Simulation summary

We ran ωB97M-V//r²SCAN+rVV10 on hexafluoroacetylacetone (enol) adsorbed on hydroxylated anatase TiO2(001), with 4.7 terminal OH per nm² (coverage 0.78 per nm², intact) (remark: not checked against measurements; the real surface's reconstruction is left out) and found that its E_slab+ads − E_slab − E_ads,free is -0.92 eV. We ran ωB97M-V//r²SCAN+rVV10 on the reaction Ru(dmpd)* + H2 → RuH* + Hdmpd on amorphous SiO2 with 4.1 OH per nm², carrying the product of O-H* + Ru(dmpd)2 → O-Ru(dmpd)* + Hdmpd (1.45 nm² cell) (remark: not checked against measurements; one patch of a glass that a learned potential made; the precursor's own reaction is doubtful; the slab has a lower form) and found that its reaction energy before product desorption, relative to the separated reactants is -0.40 eV, its reaction energy including product desorption, relative to the separated reactants is 2.01 eV and its desorption energy of the gaseous by-product is 2.41 eV.